DFT results

- F₂ on the bare GaAs(110) surface, coverage 0.74 per nm², reacted: split into F (on As) and F (on Ga), 1 F-F bond opened: rev-vdW-DF2//r2SCAN+rVV10 (remark: the same calculation in r2SCAN+rVV10 missed its lab check) energy change on reactive adsorption of the gas-phase molecule (negative if exothermic) -5.94 eV
- Ti(NMe2)4 adsorbed on hydroxylated β-Ga2O3(010), with 5.8 terminal OH and 5.8 bridging OH per nm², coverage 0.73 per nm², reacted: TiC8H25N4 (with H from the surface, on O): HSE06-D3//r2SCAN+rVV10 (remark: not checked against measurements; other products may be lower) energy change on reactive adsorption of the gas-phase molecule (negative if exothermic) -1.54 eV
- CO₂ adsorbed on Si(100)-(2×1) with one NH₂ and one H per dimer, all NH₂ on the same side of the row, coverage 0.85 per nm², reacted: 1 of its O on 1 Si, its C on 1 Si, inserted into a surface bond, and in the surface 1 Si-Si bond opened: r2SCAN+rVV10 (remark: not checked against measurements; other products may be lower) energy change on reactive adsorption of the gas-phase molecule (negative if exothermic) -0.74 eV
- NF3 adsorbed on bare Cu2O(111), coverage 0.81 per nm², reacted: split into NO (with O from the surface, unbound) and 3 × F (on Cu), 3 F-N bonds opened: r2SCAN+rVV10 (remark: not checked against measurements; other products may be lower) energy change on reactive adsorption of the gas-phase molecule (negative if exothermic) -3.66 eV
- SiMe3Cl adsorbed on fluorinated anatase TiO2(001), with 4.7 terminal F per nm², coverage 0.78 per nm², reacted: split into SiC3H9 (on F) and Cl (on Ti), 1 Si-Cl bond opened: rev-vdW-DF2//r2SCAN+rVV10 (remark: not checked against measurements; the real surface's reconstruction is left out; other products may be lower) energy change on reactive adsorption of the gas-phase molecule (negative if exothermic) -0.75 eV
- SiHMe3 adsorbed on bare θ-TaN(0001), ending in Ta, coverage 1.12 per nm², reacted: split into SiC3H9 (on Ta) and H (on Ta), 1 Si-H bond opened: rev-vdW-DF2 (remark: the same calculation in r2SCAN+rVV10 missed its lab check; the surface is metastable, as it has a lower form; other products may be lower) energy change on reactive adsorption of the gas-phase molecule (negative if exothermic) -2.87 eV
- Cl₂ on bare tetragonal rutile SnO₂(110), coverage 0.78 per nm², reacted: split into Cl (on O) and Cl (on Sn), 1 Cl-Cl bond opened: HSE06-D3//r2SCAN+rVV10 (remark: not checked against measurements; depends on the slab's thickness; other products may be lower) energy change on reactive adsorption of the gas-phase molecule (negative if exothermic) -1.45 eV
- CF2 adsorbed on bare tetragonal SrTiO3(001), SrO-ended, coverage 0.83 per nm², reacted: split into CO (with O from the surface, on Sr), F (on Sr and Ti) and F (on Sr), 2 C-F bonds opened: ωB97M-V//r2SCAN+rVV10 (remark: not checked against measurements; the real surface's reconstruction is left out; other products may be lower) energy change on reactive adsorption of the gas-phase molecule (negative if exothermic) -5.00 eV
- MoCl₅ on a-Al₂O₃ with 7.2 F per nm², coverage 0.90 per nm², reacted: split into MoCl4 (on Al and O) and Cl (on Al), 1 Mo-Cl bond opened: r2SCAN+rVV10 (remark: not checked against measurements; one small patch, and a learned potential made the glass; the surface is metastable, as it has a lower form; other products may be lower) energy change on reactive adsorption of the gas-phase molecule (negative if exothermic) -1.73 eV
- O₃ on cubic (zinc-blende) ZnS(110) precovered with one H₂S per top Zn site, of which one third is dissociated as SH + H, coverage 0.82 per nm², reacted: split into O2H (with H from the surface, on S) and SOH (with SH from the surface, on Zn), 1 O-O bond opened: RPBE-D3//r2SCAN+rVV10 (remark: not checked against measurements; other products may be lower) energy change on reactive adsorption of the gas-phase molecule (negative if exothermic) -2.88 eV
- O₂ on GaN(0001) with 75% of the top-layer Ga atoms bonded to H, coverage 0.95 per nm², reacted: O2H (with H from the surface, on Ga): HSE06-D3//r2SCAN+rVV10 (remark: not checked against measurements; the slab has an unscreened polarization field; other products may be lower) energy change on reactive adsorption of the gas-phase molecule (negative if exothermic) -2.28 eV
- InMe3 adsorbed on bare TiC(100), coverage 0.82 per nm², reacted: split into InC2H6 (on C) and CH3 (on C and Ti), 1 In-C bond opened: vdW-DF2 (remark: the same calculation in r2SCAN+rVV10 missed its lab check; other products may be lower) energy change on reactive adsorption of the gas-phase molecule (negative if exothermic) -0.96 eV
- Sn(NMe2)4 adsorbed on hydroxylated wurtzite ZnO(10-10), with 3.0 terminal OH, 3.0 bridging OH and 3.0 H2O per nm², coverage 0.75 per nm², reacted: SnC8H25N4 (with H from the surface, on O): HSE06-D3//r2SCAN+rVV10 (remark: not checked against measurements; other products may be lower) energy change on reactive adsorption of the gas-phase molecule (negative if exothermic) -1.41 eV
- NO adsorbed on bare Al(111), coverage 0.91 per nm², reacted: split into N (on Al) and O (on Al), 1 N-O bond opened: vdW-DF2 (remark: the same calculation in r2SCAN+rVV10 missed its lab check; other products may be lower) energy change on reactive adsorption of the gas-phase molecule (negative if exothermic) -7.36 eV
- MoO₂Cl₂ adsorption on fluorinated bixbyite In₂O₃(111), F coverage 10.1 nm⁻², coverage 0.56 per nm², reacted: MoO2FCl2 (with F from the surface, on F and In): r2SCAN+rVV10 (remark: not checked against measurements; one of several forms of this termination; other products may be lower) energy change on reactive adsorption of the gas-phase molecule (negative if exothermic) -1.74 eV
- BCl₃(ads) on clean Ru(101̄0), coverage 1.09 per nm², reacted: split into BCl (on Ru) and 2 × Cl (on Ru), 2 B-Cl bonds opened: vdW-DF2 (remark: the same calculation in r2SCAN+rVV10 missed its lab check; other products may be lower) energy change on reactive adsorption of the gas-phase molecule (negative if exothermic) -2.80 eV
- BCl₃ on unterminated 4H-SiC(112̄0), coverage 0.93 per nm², reacted: split into BCl2 (on C and Si) and Cl (on Si), 1 B-Cl bond opened: r2SCAN+rVV10 (remark: this method missed its lab check; other products may be lower) energy change on reactive adsorption of the gas-phase molecule (negative if exothermic) -3.41 eV
- C2H5OH(ads) on clean Nb(110), coverage 0.81 per nm², reacted: split into C2H5O (on Nb) and H (on Nb), 1 O-H bond opened: r2SCAN+rVV10 (remark: this method missed its lab check; other products may be lower) energy change on reactive adsorption of the gas-phase molecule (negative if exothermic) -3.64 eV
- H₂(ads) on clean Pd(111), coverage 0.95 per nm², reacted: split into 2 × H (on Pd), 1 H-H bond opened: r2SCAN+rVV10 (remark: this method missed its lab check; other products may be lower) energy change on reactive adsorption of the gas-phase molecule (negative if exothermic) -1.38 eV